Simulation summary

At the DFT (r2SCAN) level, wurtzite-type GaN doped with zinc on 2.08% of the cation sites and oxygen on 2.08% of the anion sites (zero stress, single Ga47ZnN47O SQS, homogeneous polarization switching via the nonpolar h-BN-like phase) (remark: not checked against measurements) shows a switching barrier of 482.0 meV per formula unit and an energy of the reversed state relative to the start, with the dopants left in place of 0.0 meV per formula unit.
At the DFT-PBEsol level, polar o-ZrO2 with 3.12% of the cations replaced by Co and 1.56% of the O sites left vacant as compensation (unstressed, one Zr31CoO63 SQS, uniform polarization inversion, SA-type oxygen displacement across the cation planes, Pbcm structure on the path) (remark: not checked against measurements) shows a switching barrier of 126.6 meV per formula unit, an energy of the reversed state relative to the start, with the dopants left in place of 0.0 meV per formula unit and a spontaneous polarization (half the charge switched along c) of 65.8 μC/cm².
At the DFT (r2SCAN) level, wurtzite-structure AlN containing 8.33 at.% zinc and 4.17 at.% vanadium relative to total cations (zero stress, single Al42Zn4V2N48 SQS, homogeneous polarization switching via the nonpolar h-BN-like phase) (remark: not checked against measurements) shows a switching barrier of 224.9 meV per formula unit, an energy of the reversed state relative to the start, with the dopants left in place of 4.1 meV per formula unit and a spontaneous polarization (half the charge switched along c) of 133.5 μC/cm².
According to r²SCAN+rVV10, wz-Al0.75Sc0.25N with a cation-site Y concentration of 16.7% ((0001) film with εxx = εyy = +1% in the film plane, one Al28Sc12Y8N48 SQS supercell, all dipoles reversed together via the layered hexagonal structure) (remark: not checked against measurements) has a switching barrier of 184.8 meV per formula unit and an energy of the reversed state relative to the start, with the dopants left in place of -0.7 meV per formula unit.
At the DFT-PBEsol level, polar o-Hf0.5Zr0.5O2 with 6.25% of the cations replaced by Y and 1.56% of the O sites left vacant as compensation (uniform switching with polar-spacer interchange, (001) film, ε_biax = +1%, one quasirandom Hf15Zr15Y2O63 cell) (remark: not checked against measurements) shows a switching barrier of 30.0 meV per formula unit, an energy of the reversed state relative to the start, with the dopants left in place of 13.7 meV per formula unit and a spontaneous polarization (half the charge switched along c) of 45.8 μC/cm².
At the r²SCAN+rVV10 level, wurtzite GaN with Y on 33.3% of the cation sites ((0001) film at 0% biaxial strain, one quasi-random Ga32Y16N48 cell, uniform polarization reversal through the layered hexagonal structure) (remark: not checked against measurements) shows a switching barrier of 327.4 meV per formula unit and an energy of the reversed state relative to the start, with the dopants left in place of 0.2 meV per formula unit.
At the DFT (r2SCAN) level, polar o-ZrO2 with 6.25% of the cations replaced by Sc and 1.56% of the O sites left vacant as compensation (uniform switching with polar-spacer interchange, (111) film, ε_biax = +1%, one quasirandom Zr30Sc2O63 cell) (remark: not checked against measurements) shows a switching barrier of 28.1 meV per formula unit, an energy of the reversed state relative to the start, with the dopants left in place of 8.8 meV per formula unit and a spontaneous polarization (half the charge switched along c) of 44.5 μC/cm².
At the r²SCAN+rVV10 level, orthorhombic Pca2_1 ZrO2 with Gd and Si on 6.25% and 3.12% of the cation sites and compensating V_O on 1.56% of the O sites (zero external stress, single Zr29Gd2SiO63 SQS cell, concerted ferroelectric switching via tetragonal geometry) (remark: not checked against measurements) shows a switching barrier of 37.2 meV per formula unit, an energy of the reversed state relative to the start, with the dopants left in place of 35.6 meV per formula unit and a spontaneous polarization (half the charge switched along c) of 41.3 μC/cm².
At the DFT (r2SCAN) level, polar o-ZrO2 with 6.25% of the cations replaced by Al and 1.56% of the O sites left vacant as compensation (unstressed, one Zr30Al2O63 SQS, uniform polarization inversion, SA-type oxygen displacement across the cation planes, Pbcm structure on the path) (remark: not checked against measurements) shows a switching barrier of 139.7 meV per formula unit, an energy of the reversed state relative to the start, with the dopants left in place of 15.0 meV per formula unit and a spontaneous polarization (half the charge switched along c) of 75.2 μC/cm².
According to DFT (r2SCAN), wz-GaN with a cation-site In concentration of 33.3% (zero stress, single Ga32In16N48 SQS, homogeneous polarization switching via the nonpolar h-BN-like phase) (remark: not checked against measurements) has a switching barrier of 425.4 meV per formula unit, an energy of the reversed state relative to the start, with the dopants left in place of 0.2 meV per formula unit and a spontaneous polarization (half the charge switched along c) of 123.3 μC/cm².
According to DFT-PBEsol, wurtzite GaN with Sc on 41.7% of the cation sites ((0001) film at 0% biaxial strain, one quasi-random Ga28Sc20N48 cell, lowest unconstrained path found for polarization reversal in 48 formula units) (remark: not checked against measurements) has a switching barrier of 69.5 meV per formula unit.
According to DFT-PBEsol, Hf0.5Zr0.5O2 in the polar orthorhombic Pca2_1 phase (0% biaxially strained (001) film, disorder represented by a single Hf16Zr16O64 SQS, concerted polarization flip via Pbcm as the oxygens pass between cations from one side of their plane to the other) (remark: not checked against measurements) has a switching barrier of 154.6 meV per formula unit and a spontaneous polarization (half the charge switched along c) of 66.9 μC/cm².